First-principles data

Calculations on ScCuSi in Pnma with DFT-r2SCAN yield a shear elastic modulus of 68 GPa and an elastic modulus (E) of 172 GPa.

Calculations on Au3Zn in P4/mbm with DFT-r2SCAN yield a shear elastic modulus of 20 GPa and an elastic modulus (E) of 58 GPa.

With DFT-PBE, we obtain for Al8C3N4 in R-3m a shear elastic modulus of 104 GPa and an elastic modulus (E) of 259 GPa.

Calculations on KNb(BO3)2 in R-3m with DFT-r2SCAN yield a shear elastic modulus of 35 GPa and an elastic modulus (E) of 91 GPa.

With DFT-r2SCAN, we obtain for Zr2BS in P63/mmc (no spin) a shear elastic modulus of 107 GPa and an elastic modulus (E) of 259 GPa.

Calculations on PdPtS2 in Pmmm with DFT-r2SCAN yield a shear elastic modulus of 28 GPa and an elastic modulus (E) of 79 GPa.

With DFT-r2SCAN, we obtain for HfRuP in P-62m a shear elastic modulus of 100 GPa and an elastic modulus (E) of 263 GPa.

Calculations on Re5OsC2 in P-3m1 with DFT-r2SCAN yield a shear elastic modulus of 248 GPa and an elastic modulus (E) of 621 GPa.